H–H bond breaking (H2* → 2 H*) on Ru(0001) at an acac precoverage of 1.9 per nm² (1.59 nm² cell, acac: acetylacetonate) was studied in harmonic transition-state theory on RPBE//rev-vdW-DF2 (remark: an adsorbed state may be short-lived), where its log10 of the rate constant of the forward reaction in s⁻¹ at 200 °C equals 12.8, its log10 of the rate constant of the forward reaction in s⁻¹ at 300 °C equals 12.9 and its log10 of the rate constant of the forward reaction in s⁻¹ at 400 °C equals 13.0. Within harmonic transition-state theory on RPBE//rev-vdW-DF2, SiH3* dissociation to SiH2* + H* at the (110) surface of molybdenum is found to have a log10 of the rate constant of the forward reaction in s⁻¹ at 200 °C of 12.0, a log10 of the rate constant of the forward reaction in s⁻¹ at 300 °C of 12.2, a log10 of the rate constant of the forward reaction in s⁻¹ at 400 °C of 12.3 and a log10 of the reverse rate constant in s⁻¹ at 300 °C, per site at unit coverages of 8.6.